DFT results

α-quartz SiO2 in P3221, B on Si's site next to interstitial Cu, charge +1, spin 1/2, about C1 symmetry, nucleus: B with 4 O at 1.39 to 1.59 Å and 1 Cu at 2.53 Å, part of the defect, 2.53 Å from the atom with the most spin | HSE06 | boron-11 quadrupole coupling constant (QCC) -1.71 MHz | asymmetry parameter of the electric-field-gradient (EFG) tensor 0.80 | Voronoi atomic spin population ρ -0.002 electrons | local s-channel spin population (PAW-sphere projection) -0.001 electrons | PAW-sphere p spin population of the atom -0.002 electrons
clean (100) surface of TiN, O atom (bonded to C, and to Ti of the surface) of intact adsorbed tBuCOOH, at a coverage of 0.86/nm² | r2SCAN ΔSCF on r2SCAN+rVV10 geometries (remark: its lab check passed, but had no case like this; at best metastable, as a reacted form is lower; the hole is probably overscreened in this small cell) | E$_{B}$(O 1s) (E$_{F}$ = 0, calibrated to one experimental line) 531.33 eV
W$_{2}$N (ditungsten nitride) in #141, Cu$_{\mathrm{i}}$ defect | RPBE on r2SCAN geometries (remark: not checked against measurements; the host's order may not be its lowest; it pushes an atom of N off its site) | solution energy of Cu relative to bulk Cu 3.82 eV
the reaction CH3N(CH)CH* → CH3NCH* + CH* on Al/Rh-terminated RhAl(110) | optB88-vdW//rev-vdW-DF2 (remark: the same calculation in rev-vdW-DF2 missed its lab check) | activation energy from the adsorbed reactant 1.04 eV
clean Cu(111), reaction Hf(NMe2)4 → C8H23HfN4* + H* (by C-H scission; Hf(NMe2)4 = tetrakis(dimethylamido)hafnium) at a full inhibitor layer of ethanethiol (bound by EtSH → C2H5S* + ½ H2; 6.1 per nm²), less one molecule per cell,, surface cell area 1.48 nm² | rev-vdW-DF2//r2SCAN+rVV10 (remark: not checked against measurements; an unconfirmed saddle) | E$_{TS}$ − E(separated reactants) 0.78 eV | surface reaction barrier starting from the adsorbed state 1.41 eV
SiCl$_{2}$OCH(CH$_{2}$N(CH$_{3}$)$_{2}$)(CH$_{3}$) fragment on Ni–Si-terminated NiSi (111) | rev-vdW-DF2 | internal Si-Cl bond length of the adsorbate 2.11 angstrom
non-crystalline In–Ga–Zn oxide with [In]:[Ga]:[Zn] = 5:1:3, In atom (bonded to 5 O; to 6 O without the defect; 2.56 Å from the defect) at an O vacancy (charge +2; the missing O was bonded to 3 In; nearest metals In at 2.3 Å, In at 2.6 Å, In at 2.6 Å, Zn at 2.9 Å and In at 2.9 Å) | HSE06 on r2SCAN geometries (remark: such values missed their lab check, which had only other elements; a learned potential made the glass) | ¹¹⁵In C_Q 241 MHz
ZnO(10$\bar{1}$0) (wurtzite, P6_3mc, clean surface), etch step PF3(g) → F (on 2 Zn) + PF2 (on 1 O and 1 Zn) (PF3 breaking its P-F bond), cell area 1.34 nm² | r2SCAN+rVV10 | E$_{HOMO}$ − E$_{vac}$ of the slab before reaction -5.91 eV | slab conduction band minimum (CBM) including surface states, relative to vacuum, before reaction -4.68 eV | Δμ$_{z}$ per cell (surface with adsorbed products − initial surface, z pointing out of the surface) -0.18 e Å
PtSi in Pnma, free-standing 0.84 nm thick (100) film, 12 atomic layers, both faces Si-terminated and cut 0.96 Å above the next Pt layer, 300 K, current along [010] | PBEsol + non-self-consistent spin-orbit coupling on rescaled r2SCAN geometries (remark: not checked against measurements) | G$_{ball}$/W 5.71 G₀/nm | ballistic conductance per unit area 0.527 ×10¹⁵ S/m² | area-normalized ballistic conductance relative to bulk 1.30 | conductivity ratio σ/σ$_{bulk}$ assuming equal, constant relaxation times 1.29
Ru(0001) (bare) vs. β-Si$_{3}$N$_{4}$(0001) (OH: 6.0 nm⁻², NH: 6.0 nm⁻²), initial uptake of tricarbonyl(trimethylenemethane)ruthenium after the inhibitor bis(dimethylamino)dimethylsilane (100 Pa; a full layer wherever it stays), under 10 Pa of precursor | transition-state theory on r2SCAN+rVV10 (no better than guessing on published processes) (remark: this method missed its lab check on sticking probabilities; first steps on ideal surfaces, not a film's selectivity; the slab has a lower form; this approach missed its lab check on selectivity; uptake on Ru(0001) may be too high; uptake on hydroxylated Si3N4 may be too high) | log₁₀ of the uptake-rate ratio of Ru(0001) to hydroxylated Si$_{3}$N$_{4}$ at 150 °C 15.0 | log₁₀ of the uptake-rate ratio of Ru(0001) to hydroxylated Si$_{3}$N$_{4}$ at 250 °C 12.0 | log₁₀ of the uptake-rate ratio of Ru(0001) to hydroxylated Si$_{3}$N$_{4}$ at 350 °C 10.0
the aqueous conversion of [Co(C2H2N3)(H2O)5]⁺ (octahedral, quartet, ligand bound by 1 ring N) to [Co(C2H3N3)(OH)(H2O)3]⁺ (trigonal bipyramidal, quartet, ligand bound by 1 ring N, protonated at ring N), balanced by liquid water; ligand, in any protonation state: 1,2,4-triazole | ωB97M-V/SMD//B3LYP-D4 with no outer waters (remark: not checked against measurements) | standard-state Gibbs free energy change (25 °C) 24.2 kJ/mol
free-standing ZrO$_{2}$ slab (parent phase: polar orthorhombic Pca21, orientation: (111), cation layers: 5), c is the polar axis, 3 O exchanged for 2 N, 1× per 46 Å² on each surface | r2SCAN+rVV10 (remark: not checked against measurements; it may have no barrier to the lower form; only metastable) | vacuum level (VL) offset of the +P face with respect to the −P face 0.17 eV | change in ionization potential relative to the bare film (from the bulk VBM, averaged over both surfaces) -0.33 eV
amorphous HfO$_{2}$ with 6.7×10¹⁴ OH/cm², reaction Hf(NMe2)4 → HfC8H24N4(H)* (in which the surface's O-H bond parts, with what it took from the surface in brackets; Hf(NMe2)4 = tetrakis(dimethylamido)hafnium) at a full inhibitor layer of hexafluoroacetylacetone (enol) (bound by Hhfac + OH* → C5HO2F6* + H2O; 2.5 per nm²), surface cell area 1.19 nm² | HSE06-D3(BJ)//r2SCAN+rVV10 (remark: not checked against measurements; one patch of a glass that a learned potential made; other bonds change too) | ΔE$_{rxn}$ (separated reactants → adsorbed products) -0.01 eV
Al–ligand bond scission on Al-terminated Al$_{3}$Ti(110) (Al(CH$_{3}$CH(CH$_{2}$)CH$_{3}$)Br$_{2}$* → AlBr$_{2}$* + CH$_{3}$CH(CH$_{2}$)CH$_{3}$*) | r2SCAN+rVV10//rev-vdW-DF2 (remark: the same calculation in rev-vdW-DF2 missed its lab check) | activation energy from the adsorbed reactant 0.40 eV | transition-state level on the energy profile, with the gas-phase reactant as zero -1.67 eV
the aqueous cleavage of the Hf-N bond of Hf(NH2)3-NHHf(NH2)3 (a cluster model of a nitrogen-rich nitride of Hf) by HF2⁻, 3 further explicit waters, etchant at 1 mol/L, an alternative to the lowest path found, a path on which the metal first binds the new group | r2SCAN-D4/SMD//B3LYP-D4 (remark: this method missed its lab check; the metal has fewer neighbors than in many solids, so may react far more easily than its film; the metal may hold too few waters; ωB97M-V's barriers on metals are below measured ones; forms with a further bridge, which can be much lower, were left out) | Gibbs free energy barrier at 25 °C (largest rise from the reactants or any preceding minimum) 42.2 kJ/mol
NiF$_{3}$ (nickel trifluoride) in #148 | rev-vdW-DF2 (remark: open d shells are described poorly without a U; only collinear orders in a small cell were searched) | total magnetization per formula unit 1 Bohr magnetons | largest atomic magnetic moment 1.36 Bohr magnetons